ordered CsSnBrCl₁.₅I₀.₅ in Amm2
functional: r2SCAN meta-GGA
volume: 38.9 Å3/atom

MgBeZn₄S₆ in P3m1
functional: DFT (PBEsol)
low-frequency dielectric constant: 8.6

Pb₂MgSnTe₄ in R3m, (11-20) in-plane biaxial strain of -2%
functional: r2SCAN meta-GGA
calculated direct gap Eg,dir: 0.749 eV

Hf₂IrAg in P4/mmm
functional: DFT (PBEsol)
minimum optical phonon frequency ω_min at the Γ point (imaginary modes negative): -58.24 cm-1

AlBN₂ in P-4m2
functional: DFT (PBEsol)
volume: 8.0 Å3/atom

ZrNbGe2Sb2 in P4mm, -2% biaxial strain in the (001) plane
functional: PBEsol+DMFT
largest persistent d-electron local moment in the paramagnet: 0.048 Bohr magnetons
largest instantaneous d-electron local moment: 1.730 Bohr magnetons
quasiparticle mass renormalisation: 1.036

Mg₂OsRuO₈ in P2
functional: HSE03
highest spin moment of any atom: 1.533 Bohr magnetons

Ca₈LiPd₃ in P422
functional: r2SCAN+D3(BJ)-ATM
calculated band-gap energy: 0.00 eV

IrBiS in Pca2₁
functional: DFT (PBEsol)
hole eff. mass (directional harmonic avg.): 0.464 m₀
Voigt–Reuss–Hill shear modulus: 80.08 GPa
Hill-averaged Young's modulus: 203.3 GPa
νH: 0.270
longitudinal sound velocity vl (polycrystalline): 4.523 km s⁻¹

InNiBi in F-43m
functional: r2SCAN meta-GGA
DOS within ~0.4 eV of EF: 0.451 states/eV per atom
max. Γ phonon freq. (computed cell): 153.6 cm-1

La2InNiB2N2 in P-4m2
functional: SCAN
DOS within ~0.2 eV of EF: 0.317 states/eV per atom

LaRuBiO₆ in P312
functional: MACE-MPA-0 (machine-learned potential)
bulk modulus K: 107 GPa

BeZnCd2S2Se2 in Pm
functional: WC
hole eff. mass (directional harmonic avg.): 0.336 m₀

ordered Mo₀.₇₅W₀.₂₅O₃ in P1, (001) in-plane biaxial strain of +3%
functional: DFT (PBEsol)
calculated band-gap energy: 1.45 eV

LaYSbTe in R3m
functional: DFT (PBEsol)
DOS within ~0.2 eV of EF: 0.421 states/eV per atom
average vF: 6.244 10⁵ m/s
Voigt–Reuss–Hill shear modulus: 33.04 GPa
Hill-averaged Young's modulus: 84.32 GPa
elastic constant C11: 105.9 GPa
elastic constant C12: 32.47 GPa

ScNb₂Ru₃ in P4/mmm
functional: HSE06 hybrid DFT
calculated band-gap energy: 0.00 eV

ordered In₀.₅Ga₀.₅P₀.₂₅As₀.₇₅ in R3m, under 1 GPa
functional: DFT (PBEsol)
minimum optical phonon frequency ω_min at the Γ point (imaginary modes negative): 36.74 cm-1

Ti10CdIn in C2/m
functional: HSE06 hybrid DFT
volume: 17.7 Å3/atom

ordered RbAgSe₀.₅Te₀.₅ in P-6m2, (10-10) in-plane biaxial strain of -2%
functional: DFT-LDA
elastic strain energy: 4.082 meV/atom
avg. in-plane stress (+ = tension): -1.181 GPa

CuPt-ordered Ga₀.₅Al₀.₅As, under 1.5 GPa
functional: GFN1-xTB (tight binding)
volume: 22.3 Å3/atom

Li₄AuNI₂ in Immm
functional: DFT (PBEsol)
bulk modulus K: 32 GPa

La₂Ru₃Pt in R-3m
functional: SevenNet-l3i5 (machine-learned potential)
bulk modulus K: 133 GPa

ordered Ba₀.₅Ca₀.₅AuAg in P-3m1
functional: HSE06 hybrid DFT
calculated band-gap energy: 0.00 eV

ordered Mg₀.₂₅Cd₀.₇₅Te in Pmm2
functional: PET-MAD-S 1.6 (machine-learned potential)
volume: 34.8 Å3/atom

L12 NiPt3 in Pm-3m
functional: HSE06 hybrid DFT
remark: doubtful
volume: 14.4 Å3/atom

CaIr₂O₆ in P-31m
functional: DFT (PBEsol)
minimum optical phonon frequency ω_min at the Γ point (imaginary modes negative): 157.1 cm-1

Ga₂GeTe₄ in C2/m
functional: DFT (PBEsol)
ΔEf: -0.13 eV atom⁻¹

Sr4YSc7O16 in Pm, at 2 GPa
functional: r2SCAN meta-GGA
low-frequency dielectric constant: 18.1

PtRh₂Ga in Cmmm
functional: PET-MAD-S 1.6 (machine-learned potential)
bulk modulus K: 229 GPa

CsCaCuSe2 in Cmme
functional: DFT-LDA
calculated band-gap energy: 1.98 eV

TiAg₂Au in I4/mmm
functional: WC
net magnetic moment μ: 0.16 μB/atom

alpha-PbBiVO₅, under 2.5 GPa
functional: HSE06 hybrid DFT
calculated direct gap Eg,dir: 3.979 eV